With PBEsol, we obtain for a Nb dopant on a Cr site in hexagonal CrSi2 (1 out of 9) (remark: doubtful) a net spin moment of the cell of 0.290 μB and a largest spin moment on one atom of 0.082 μB.

Calculations on a neutral Al vacancy (site 2 of 2) in GaAl3O6 (R-3) (40-atom cell, from the pure elements) with r2SCAN+rVV10 (remark: doubtful: it includes the strain energy of another functional's geometry) yield a formation energy of 11.85 eV.

With HSE06@PBE, we obtain for ZnSe (No. 129) a theoretical band gap of 2.48 eV. Experiment gives ZnSe (zincblende, F-43m) a band gap of 2.67 eV.

Calculations on InPtZn (No. 74) with PET-MAD-S 1.6 (machine-learned potential) yield a volume of 17.0 Å³ per atom.